Simulation summary

LaAuO2 in R-3m, +1.5% biaxial strain in the (0001) plane, other dimensions held | N12 (remark: without LO-TO splitting) | highest Γ-point phonon frequency 607 1/cm
CaVNiAs₂ in I4̄m2 | GGA-PBEsol | ΔEf -0.7 eV per atom
CdN₆ in C2, under uniaxial strain of +1.2% in the [100] direction | HSE | calculated min. direct gap 3.624 eV
CaIn2SiGe in C2/m | BEEF-vdW | ΔEf -0.2 eV per atom